{"formula": "Zn4SeS3", "sg": "#215", "xc": "DFT-PBEsol", "static dielectric constant ε_0": 9.3}